First-principles data

BeZnSi2P4 [I-42m]; HSE06; calculated bandgap energy: 1.54 eV
Zr15VO32 [P1]; HSE06, on the structure from r2SCAN, of the electrons alone, at long wavelengths; birefringence Δn: 0.069; RI: 2.145